Q: What does r2SCAN+rVV10 give for the (110) surface of K2Te in Fm-3m (ending in half a plane of K2Te over K2Te, from the bulk band edges)?
A: The ionization energy is 4.33 eV.

Q: What does HSE06 give for the (010) face of orthorhombic Na2TiCl4 in No. 55 (terminated by Cl over Na, from the bulk band edges)?
A: The ionization energy is 4.51 eV.

Task: estimate the HSE06 result for the (21-30) face of wurtzite AlSb in No. 186 (terminated by AlSb over AlSb, from the bulk band edges).
Answer: ionization energy 5.07 eV
Measurements on AlSb (phase not stated) find an ionisation energy of 5.22 eV (photothreshold).

Q: What does HSE06 give for the (10-10) surface of ZnO in P63mc (ending in Zn2O2 over Zn3O3, from the bulk band edges)?
A: The ionization energy is 6.96 eV.
Experimentally, ZnO (zincite, P63mc) has an ionisation energy of 7.8 eV (film, nanostructure, nanocrystalline coating, surface not cleaned in vacuum, XPS valence band edge).

Task: estimate the HSE06 result for the (110) face of monoclinic AgBi3O6 in No. 10 (terminated by O over O and O, from the bulk band edges).
Answer: ionization energy 6.29 eV

Task: estimate the r2SCAN+rVV10 result for the (110) face of tetragonal CdAs2 in No. 98 (terminated by half a plane of Cd over 2 As, from the bulk band edges).
Answer: ionization energy 4.35 eV

Task: estimate the HSE06 result for the (001) surface of Gd11Y5O24 in C2 (ending in GdO2 over O, 2 Y, O, GdO2, GdO3 and GdY, from the bulk band edges).
Answer: ionization energy 5.82 eV

Task: estimate the HSE06 result for the (010) surface of SrSi7N10 in Pc (ending in N over Sr, 2 Si and 2 N, from the bulk band edges).
Answer: ionization energy 5.94 eV

Task: estimate the r²SCAN result for the (011) surface of DyAgSe2 in P212121 (ending in Ag over Se, from the bulk band edges) (remark: 4f levels left out).
Answer: ionization energy 5.48 eV

Q: What does r²SCAN give for the (11-2) face of monoclinic YScGeO5 in No. 15 (terminated by O over O and O, from the bulk band edges)?
A: The ionization energy is 6.78 eV.

Q: What does r²SCAN give for the (311) face of monoclinic SrTi(PO4)2 in No. 15 (terminated by half a plane of O over half a plane of O and O, from the bulk band edges)?
A: The ionization energy is 8.20 eV.

Q: What does HSE06 give for the (103) face of tetragonal Ba2Mn2OSe2F2 in No. 139 (terminated by MnO over Se, from the bulk band edges)?
A: The ionization energy is 4.45 eV.